Calculated properties

Fr3RbBrCl3 (Amm2), same cell size and shape as Fr3KBrCl3; HSE06 hybrid DFT; calculated VBM–CBM gap: 5.33 eV
Zr2HfS2Se4 (P3m1), -1.5% biaxial strain in the (0001) plane; PBEsol0; calculated minimum direct energy gap: 2.275 eV; median optical transition energy: 5.255 eV